Computed values

the gas-phase ligand exchange Ti(CH3CH(CH3)O)4 + Al(CH3)3 → Ti(CH3CH(CH3)O)3(CH3) + Al(CH3CH(CH3)O)(CH3)2 by ωB97X-D3(BJ) => ΔS of reaction at 1 bar and 298 K 21.9 J/(mol K), ΔZPE_rxn 1.2 kJ/mol
gas-phase ligand exchange Pt(acac)2 + Al(CH3)2Cl → Pt(acac)Cl + Al(acac)(CH3)2, acac: acetylacetonate by ωB97X-D3(BJ) => ΔS of reaction at 1 bar and 298 K 40.6 J/(mol K), ΔZPE_rxn -6.3 kJ/mol
gas-phase reaction Ru(cyclo[CHCHCHCHN])(EtCp) + SiH(OSiH3)3 → RuH(cyclo[CHCHCHCHN]) + Si(OSiH3)3(cyclo[C(CH2CH3)CHCHCHCH]), second reactant: a molecular model of a hydride; surface modeled: silica by ωB97X-D3(BJ) => ΔS of reaction at 1 bar and 298 K 15.1 J/(mol K), ΔZPE_rxn -8.9 kJ/mol
the gas-phase insertion W(CH3)6 + SiCl2 → W(SiCl2CH3)(CH3)5 by ωB97X-D3(BJ) => ΔS of reaction at 1 bar and 298 K -179.2 J/(mol K), ΔZPE_rxn 9.4 kJ/mol
vapor-phase ligand metathesis of Ta(C$_{2}$H$_{5}$)F$_{4}$ with Zn(C$_{2}$H$_{5}$)$_{2}$ giving Ta(C$_{2}$H$_{5}$)$_{2}$F$_{3}$ and Zn(C$_{2}$H$_{5}$)F by ωB97X-D3(BJ) => ΔS of reaction at 1 bar and 298 K -3.0 J/(mol K), ΔZPE_rxn 0.5 kJ/mol
vapor-phase ligand metathesis of SnHCl with BH$_{3}$ giving SnH$_{2}$ and BH$_{2}$Cl by ωB97X-D3(BJ) => ΔS of reaction at 1 bar and 298 K 2.0 J/(mol K), ΔZPE_rxn -3.6 kJ/mol
gas-phase reaction Sc(SiH3)3 → Sc(SiH3)2 + SiH3 by PBE0-D3(BJ) (remark: not checked against measurements) => reaction entropy ΔS$_{r}$ (298 K, 1 bar) 149 J/(mol K)
reaction of GeCl$_{3}$OH with H$_{2}$O to form GeCl$_{2}$(OH)$_{2}$ and HCl in the gas phase by ωB97X-D3(BJ) => ΔS of reaction at 1 bar and 298 K -2.5 J/(mol K), ΔZPE_rxn -5.4 kJ/mol